First-principles data

Task: estimate the r2SCAN+U result for Cr1 La1 O6 Te1 (space group P-31c).
Answer: density 5.70 g/cm^3 and energy above the convex hull of competing phases -32 meV per atom

Task: estimate the r²SCAN result for Au2Cd3 (space group I4/mmm).
Answer: density 12.58 g/cm^3, energy above the convex hull of competing phases 48 meV per atom, E_coh 2.17 eV/atom and electronic DOS g(EF) 0.27 per eV per atom

Q: What does r2SCAN+U give for Ba4 Mn3 O10 (space group Cmce)?
A: The density is 6.08 g/cm^3 and the energy above the convex hull of competing phases is -10 meV per atom.

Q: What does r²SCAN give for Ba3 N3 Os1 (space group P63/m)?
A: The density is 6.58 g/cm^3, the energy above the convex hull of competing phases is -104 meV per atom and the E_coh is 4.79 eV/atom.

Task: estimate the r²SCAN result for In3 Pd2 (space group P-3m1).
Answer: density 9.27 g/cm^3, energy above the convex hull of competing phases -38 meV per atom, E_coh 3.63 eV/atom and electronic DOS g(EF) 0.27 per eV per atom

Q: What does r²SCAN give for Rh3 Si2 Sr1 (space group Imma)?
A: The density is 7.61 g/cm^3, the energy above the convex hull of competing phases is -66 meV per atom, the E_coh is 5.53 eV/atom and the electronic DOS g(EF) is 0.34 per eV per atom.

Q: What does r²SCAN give for Al1 Cd1 Sb1 Te1 (space group R3m)?
A: The density is 5.03 g/cm^3, the energy above the convex hull of competing phases is 18 meV per atom and the E_coh is 2.77 eV/atom.

Task: estimate the r²SCAN result for Pd1 Sb2 Y2 (space group P63mc).
Answer: density 6.85 g/cm^3, energy above the convex hull of competing phases 48 meV per atom, E_coh 4.74 eV/atom and electronic DOS g(EF) 0.08 per eV per atom

Q: What does r²SCAN give for B3 N1 Ti3 (space group Cmcm)?
A: The density is 4.79 g/cm^3, the energy above the convex hull of competing phases is 20 meV per atom, the E_coh is 6.63 eV/atom and the electronic DOS g(EF) is 0.28 per eV per atom.

Q: What does r2SCAN+U give for Cr2 Ge1 O8 Se1 (space group Cmmm)?
A: The density is 5.52 g/cm^3 and the energy above the convex hull of competing phases is 81 meV per atom.

Q: What does r²SCAN give for Cu2ZnGeTe2S2 (space group C2)?
A: The density is 5.39 g/cm^3, the energy above the convex hull of competing phases is 58 meV per atom and the E_coh is 3.31 eV/atom.

Q: What does r²SCAN give for Sc2ZnN (space group Cmcm)?
A: The density is 4.67 g/cm^3, the energy above the convex hull of competing phases is 56 meV per atom, the E_coh is 4.82 eV/atom and the electronic DOS g(EF) is 0.44 per eV per atom.

Q: What does r²SCAN give for Al1 Li1 Se2 (space group I-42d)?
A: The density is 3.43 g/cm^3, the energy above the convex hull of competing phases is -101 meV per atom and the E_coh is 3.82 eV/atom.

Q: What does r²SCAN give for Ge1 Pt1 Zn1 (space group Pnma)?
A: The density is 11.35 g/cm^3, the energy above the convex hull of competing phases is 129 meV per atom, the E_coh is 3.98 eV/atom and the electronic DOS g(EF) is 0.34 per eV per atom.

Q: What does r²SCAN give for SnSi2O6 (space group C2/c)?
A: The density is 3.99 g/cm^3, the energy above the convex hull of competing phases is 81 meV per atom and the E_coh is 5.85 eV/atom.

Q: What does r2SCAN+rVV10 give for Al1 Cl6 In3 (space group Cmc21)?
A: The density is 3.12 g/cm^3, the energy above the convex hull of competing phases is 42 meV per atom and the E_coh is 3.28 eV/atom.